Computed values

Compound  Case  Theory  Result
the transition state of the gas-phase ligand exchange TiI4 + SiCl4 → TiClI3 + SiCl3I  singlet path  ωB97X-D3(BJ)  Ti-I distance (breaking bond) 2.68 Å; Ti-I Mayer bond order (breaking bond) 0.81; Si-Cl distance (breaking bond) 2.27 Å; Si-Cl Mayer bond order (breaking bond) 0.73; Ti-Cl distance (forming bond) 2.46 Å; Ti-Cl Mayer bond order (forming bond) 0.61
post-reactive complex for TiI4 + Zn(C2H5)2 → Ti(C2H5)I3 + Zn(C2H5)I (ligand exchange, gas phase)  spin multiplicity 1  ωB97X-D3(BJ)  Ti-I distance (bond that the reaction breaks) 2.79 Å; Ti-I Mayer bond order (bond that the reaction breaks) 0.72; Zn-C distance (bond that the reaction breaks) 4.77 Å; Zn-C Mayer bond order (bond that the reaction breaks) 0.00; Ti-C distance (bond that the reaction forms) 2.04 Å; Ti-C Mayer bond order (bond that the reaction forms) 1.12
initial complex formed between TiI4 and H2O2 in the gas phase before protolytic cleavage to Ti(OOH)I3 and HI  spin multiplicity 1  ωB97X-D3(BJ)  Ti-I distance (bond that the reaction breaks) 2.56 Å; Ti-I Mayer bond order (bond that the reaction breaks) 1.15; H-O distance (bond that the reaction breaks) 0.98 Å; H-O Mayer bond order (bond that the reaction breaks) 0.92; Ti-O distance (bond that the reaction forms) 2.29 Å; Ti-O Mayer bond order (bond that the reaction forms) 0.34
gas-phase ligand-exchange reaction TiF$_4$ + AlI$_3$ → TiF$_3$I + AlFI$_2$  -  ωB97X-D3(BJ)  Ti-I distance (new bond in the first product) 2.52 Å; Ti-I Mayer bond order (new bond in the first product) 1.19; Hirshfeld charge on the Ti in the first product 0.66 e; Al-F distance (new bond in the second product) 1.64 Å; Al-F Mayer bond order (new bond in the second product) 1.14; Hirshfeld charge on the Al in the second product 0.50 e
TS(TiI4 + SiH2Cl2 → Ti(SiHCl2)I3 + HI, gas-phase silylation)  on the singlet surface  ωB97X-D3(BJ)  Ti-I distance (breaking bond) 2.93 Å; Ti-I Mayer bond order (breaking bond) 0.52; H-Si distance (breaking bond) 2.25 Å; H-Si Mayer bond order (breaking bond) 0.05; Ti-Si distance (forming bond) 2.59 Å; Ti-Si Mayer bond order (forming bond) 0.82
an intermediate of the gas-phase ligand exchange TiI4 + Al(CH3)2Cl → TiClI3 + Al(CH3)2I  singlet, with both the old and the new bonds  ωB97X-D3(BJ)  Ti-I distance (bond that the reaction breaks) 2.71 Å; Ti-I Mayer bond order (bond that the reaction breaks) 0.82; Al-Cl distance (bond that the reaction breaks) 2.27 Å; Al-Cl Mayer bond order (bond that the reaction breaks) 0.64; Ti-Cl distance (bond that the reaction forms) 2.48 Å; Ti-Cl Mayer bond order (bond that the reaction forms) 0.61